Computed values

InGaZnO4 (amorphous, low density, 5.24 g/cm³), Zn atom (bonded to 5 O; to 4 O without the defect; 3.94 Å from the defect) at interstitial H (charge -1; as a hydroxyl; nearest metals In at 2.6 Å, In at 2.6 Å, Ga at 2.7 Å, Ga at 2.8 Å and In at 2.8 Å); LAK on r2SCAN geometries (remark: such values missed their lab check; a learned potential made the glass; metals trap two of the electrons, and in HSE06 such forms are almost never as stable as charge +1); quadrupole coupling C_Q of ⁶⁷Zn: 32.3 MHz
a-InZnO (In:Zn = 1:3), Zn atom (bonded to 4 O at 1.91 to 2.19 Å), quenched sample no. 4, free of defects; r²SCAN (remark: such values missed their lab check; a learned potential made the glass); quadrupole coupling C_Q of ⁶⁷Zn: -26.6 MHz; field-gradient asymmetry η: 0.81